Simulation summary

rev-vdW-DF2 predicts that SeS2 (space group C2, No. 5) (uniaxially strained by +0.5% along [010]) (remark: doubtful: it relaxed to a cell whose proportions differ from the given one's by over 8%) has a strain energy Es of 0.014 meV/atom and an applied uniaxial stress (σ > 0 for tension) of 0.062 GPa.
SevenNet-l3i5 (machine-learned potential) predicts that B2NP (space group R3m) (+0.75% biaxial strain in the (0001) plane) has a strain energy Es of 1.577 meV/atom and a half-trace of the in-plane stress tensor (compression negative) of 4.025 GPa.
PBEsol gives brownmillerite-type Sr2In2O5 (ε_biax = +2.4% in the (100) plane, all other strains zero) a strain energy Es of 12.72 meV/atom and a half-trace of the in-plane stress tensor (compression negative) of 5.184 GPa.
LDA predicts that CdGaAsS (space group R3m, No. 160) (biaxially strained by +2% in the (0001) plane) has a strain energy Es of 7.593 meV/atom and a half-trace of the in-plane stress tensor (compression negative) of 2.620 GPa.
GFN1-xTB (tight binding) gives Nb (ε_biax = +2% in the (001) plane, all other strains zero) a strain energy Es of 10.68 meV/atom and a half-trace of the in-plane stress tensor (compression negative) of 3.903 GPa.
r2SCAN gives Be4Si3CN8 (space group C2) (-1.2% uniaxial strain along [001]) a strain energy Es of 1.893 meV/atom and an applied uniaxial stress (σ > 0 for tension) of -6.313 GPa.
LDA gives Ba2HFI2 (space group P-4m2) (-0.8% uniaxial strain along [110]) a strain energy Es of 0.370 meV/atom and an applied uniaxial stress (σ > 0 for tension) of -0.490 GPa.
r2SCAN+rVV10 predicts that In2GaF5 (space group I4mm, No. 107) (uniaxially strained by +2% along [110]) has a strain energy Es of 0.246 meV/atom and an applied uniaxial stress (σ > 0 for tension) of 0.215 GPa.
PET-MAD-S 1.6 (machine-learned potential) gives cooperite (PtS) (ε_biax = -4.5% in the (100) plane, all other strains zero) a strain energy Es of 99.01 meV/atom and a half-trace of the in-plane stress tensor (compression negative) of -21.51 GPa.
PBEsol predicts that wurtzite BeTe (space group P63mc) (+1.5% biaxial strain in the (11-20) plane) has a strain energy Es of 3.807 meV/atom and a half-trace of the in-plane stress tensor (compression negative) of 1.992 GPa.
PBEsol gives ordered PbS0.4Se0.6 (space group I4/mmm, No. 139) (biaxially strained by -1.5% in the (001) plane) a strain energy Es of 6.187 meV/atom and a half-trace of the in-plane stress tensor (compression negative) of -2.506 GPa.
PBEsol gives GaAlAsSb (space group R3m, No. 160) (biaxially strained by -3% in the (0001) plane) a strain energy Es of 20.08 meV/atom and a half-trace of the in-plane stress tensor (compression negative) of -4.161 GPa.
PBEsol gives MgZn3S2Te2 (space group C2, No. 5) (uniaxially strained by -0.8% along [100]) a strain energy Es of 0.256 meV/atom and an applied uniaxial stress (σ > 0 for tension) of -0.423 GPa.
GFN1-xTB (tight binding) predicts that In2GaAlP4 (space group Cm, No. 8) (biaxially strained by -3.6% in the (100) plane) has a strain energy Es of 28.05 meV/atom and a half-trace of the in-plane stress tensor (compression negative) of -5.458 GPa.
LDA gives In4AlP4Sb (space group Imm2) (+1.5% uniaxial strain along [010]) a strain energy Es of 1.564 meV/atom and an applied uniaxial stress (σ > 0 for tension) of 1.311 GPa.
r2SCAN+rVV10 predicts that Li2HfCl6 (space group R-3, No. 148) (uniaxially strained by -3% along [11-20]) has a strain energy Es of 3.181 meV/atom and an applied uniaxial stress (σ > 0 for tension) of -1.570 GPa.
PET-OMat-S (machine-learned potential) gives BaCa2Br6 (space group P-31m) (+2.4% uniaxial strain along [0001]) a strain energy Es of 0.816 meV/atom and an applied uniaxial stress (σ > 0 for tension) of 0.292 GPa.
r2SCAN gives HgSc4As4Se (space group R3m, No. 160) (uniaxially strained by -3% along [11-20]) a strain energy Es of 2.711 meV/atom and an applied uniaxial stress (σ > 0 for tension) of -1.056 GPa.
r2SCAN gives chalcopyrite CuInTe2 (+1.8% [110]/[001] shear strain) a strain energy Es of 0.916 meV/atom and a σ_shear of 0.539 GPa.
rVV10 gives 2H-SnS2 (biaxially strained by -1.6% in the (10-10) plane) a strain energy Es of 3.194 meV/atom and a half-trace of the in-plane stress tensor (compression negative) of -1.407 GPa.
MACE-MPA-0 (machine-learned potential) predicts that chalcopyrite Ga0.5Al0.5P (biaxially strained by +1.5% in the (001) plane) has a strain energy Es of 3.316 meV/atom and a half-trace of the in-plane stress tensor (compression negative) of 1.686 GPa.
Stillinger-Weber (force field) gives wurtzite CdTe (biaxially strained by +2% in the (11-20) plane) a strain energy Es of 4.609 meV/atom and a half-trace of the in-plane stress tensor (compression negative) of 1.056 GPa.
PET-MAD-S 1.6 (machine-learned potential) predicts that YSeO3F (space group P21/m, No. 11) (uniaxially strained by -0.75% along [100]) has a strain energy Es of 0.469 meV/atom and an applied uniaxial stress (σ > 0 for tension) of -1.186 GPa.
PBEsol predicts that SrPb3S4 (space group R-3m, No. 166) (uniaxially strained by +0.5% along [1-100]) has a strain energy Es of 0.129 meV/atom and an applied uniaxial stress (σ > 0 for tension) of 0.319 GPa.
PET-MAD-S 1.6 (machine-learned potential) predicts that kesterite-type Cu2ZnSnSe4 (biaxially strained by -2% in the (001) plane) has a strain energy Es of 3.838 meV/atom and a half-trace of the in-plane stress tensor (compression negative) of -1.337 GPa.
PBEsol predicts that orthorhombic MgSiN2 (space group Pna21, No. 33) (biaxially strained by +1.6% in the (001) plane) has a strain energy Es of 6.488 meV/atom and a half-trace of the in-plane stress tensor (compression negative) of 5.940 GPa.
LDA gives double perovskite Sr2AlTaO6 (space group Fm-3m) (-2.4% uniaxial strain along [001]) a strain energy Es of 6.605 meV/atom and an applied uniaxial stress (σ > 0 for tension) of -8.010 GPa.
PBEsol predicts that InGa3AlSb5 (space group R3m, No. 160) (biaxially strained by +1% in the (0001) plane) has a strain energy Es of 1.953 meV/atom and a half-trace of the in-plane stress tensor (compression negative) of 1.031 GPa.
Stillinger-Weber (force field) gives ordered ZnS0.25Se0.75 (space group Cm, No. 8) (ε_biax = -1.5% in the (001) plane, all other strains zero) a strain energy Es of 5.358 meV/atom and a half-trace of the in-plane stress tensor (compression negative) of -2.700 GPa.
SevenNet-l3i5 (machine-learned potential) gives YCo2P2 (space group I4/mmm) (-1.6% biaxial strain in the (100) plane) a strain energy Es of 6.611 meV/atom and a half-trace of the in-plane stress tensor (compression negative) of -4.942 GPa.
rigid-ion Morse (force field) predicts that orthorhombic BaTiO3 (+1.5% [001]/[010] shear strain) (remark: doubtful) has a strain energy Es of 0.435 meV/atom and a σ_shear of 0.727 GPa.
PBEsol predicts that InGa3P3Sb (space group R3m, No. 160) (ε_biax = +1% in the (0001) plane, all other strains zero) has a strain energy Es of 2.352 meV/atom and a half-trace of the in-plane stress tensor (compression negative) of 1.572 GPa.